{"formula": "tetragonal SrCaTiO4", "sg": "#129", "xc": "r²SCAN", "net magnetization [μB per atom]": 0.00}
{"formula": "orthorhombic SrRhAl4", "sg": "#63", "xc": "r²SCAN", "net magnetization [μB per atom]": 0.00}
{"formula": "rhombohedral LuScO2", "sg": "#166", "xc": "r²SCAN", "net magnetization [μB per atom]": 0.00}
{"formula": "tetragonal CsRb(SH)(SeH)", "sg": "#75", "xc": "r2SCAN+rVV10", "net magnetization [μB per atom]": 0.00}
{"formula": "orthorhombic Cs2Cd3Te4", "sg": "#72", "xc": "HSEsol", "net magnetization [μB per atom]": 0.00}
{"formula": "hexagonal Ca2IrSi3", "sg": "#191", "xc": "r²SCAN", "net magnetization [μB per atom]": 0.00}
{"formula": "monoclinic OsIrSiP7", "sg": "#7", "xc": "r²SCAN", "net magnetization [μB per atom]": 0.00}
{"formula": "orthorhombic NiSe", "sg": "#63", "xc": "LDA", "net magnetization [μB per atom]": 0.00}